Calculated properties

Within r²SCAN+rVV10, the reaction Si-N + HBr → Si-Br + H-N of one molecule with one Si-N bond in a-SiBCN (8 at.% H, Si28B24N54C8H10 supercell) (at one 1.66 Å bond picked as typical, with the attacked Si bonded to 3 N and 1 C, and the leaving N to 1 B and 1 Si at an angle of 144° to the bond, in the product) (remark: the glass is a bond-switching model; other bonds change too; the molecule splits at another bond first; the attacked bond doesn't fully break) is found to have a Bader charge of the attacked Si of 2.98 e, a Bader charge of the leaving N of -1.97 e, a Bader charge of the molecule's Br of -0.59 e and a Bader charge of the transferred H of 0.44 e.

The reaction Si-O + H2 → Si-H + H-O of one molecule with one Si-O bond in amorphous SiO2 of low density (at one 1.62 Å bond picked for a low transition state, with the attacked Si bonded to 4 O, and the leaving O to 2 Si at an angle of 129° to the bond, in the product) was studied in r²SCAN+rVV10 (remark: the glass is a bond-switching model), where its Bader charge of the attacked Si equals 3.13 e, its Bader charge of the leaving O equals -1.47 e, its Bader charge of the molecule's attacking H equals -0.65 e and its Bader charge of the transferred H equals 0.65 e.

The reaction Si-C + H2 → Si-H + H-C of one molecule with one Si-C bond in hydrogenated a-SiCN containing 21 atom % H (Si46N32C26H28 supercell) (at one 2.03 Å bond picked for a low transition state, with the attacked Si bonded to 2 N and 2 C, and the leaving C to 4 Si at angles of 112°, 121° and 131° to the bond, at the transition state) was studied in r²SCAN+rVV10 (remark: the glass is a bond-switching model; other bonds change too), where its Bader charge of the attacked Si equals 2.84 e, its Bader charge of the leaving C equals -2.27 e, its Bader charge of the molecule's attacking H equals -0.41 e and its Bader charge of the transferred H equals 0.10 e.

Within r²SCAN+rVV10, the reaction Si-N + H2 → Si-H + H-N of one molecule with one Si-N bond in amorphous Hf2Si2O5N2 (at one 1.68 Å bond picked for a low transition state, with the attacked Si bonded to 2 O and 2 N, and the leaving N to 2 Si and 1 Hf at angles of 121° and 128° to the bond, in the product) (remark: a learned potential made the glass; other bonds change too; the attacked bond doesn't fully break) is found to have a Bader charge of the attacked Si of 3.15 e, a Bader charge of the leaving N of -1.91 e, a Bader charge of the molecule's attacking H of -0.66 e and a Bader charge of the transferred H of 0.47 e.

Within r²SCAN+rVV10, the reaction Si-H + HBr → Si-Br + H2 of one molecule with one Si-H bond in hydrogenated amorphous Si network (H12Si108) in which 10% of the atoms are H (at one 1.5 Å bond picked as typical, with the attacked Si bonded to H at 1.50, Si at 2.38, Si at 2.39 and Si at 2.41 Å, and the leaving H to 1 Si, before the molecule comes) (remark: a learned potential made the glass) is found to have a Bader charge of the attacked Si of 0.58 e and a Bader charge of the leaving H of -0.64 e.

Within r²SCAN+rVV10, the reaction Si-CH3 + HBr → Si-Br + CH4 of one molecule with one Si-CH3 bond in OSG (SiCOH) with one methyl group per three Si atoms (modeled as Si30C10O55H30) (for a single bond of 1.83 Å chosen as representative, the attacked Si having 3 O and 1 C nearest neighbours and the leaving C having 3 H and 1 Si at 110°, 110° and 112° to the bond, molecule adjacent prior to reaction) (remark: the glass is a bond-switching model) is found to have a Bader charge of the attacked Si of 3.14 e, a Bader charge of the leaving C of -0.75 e, a Bader charge of the molecule's Br of -0.20 e and a Bader charge of the transferred H of 0.21 e.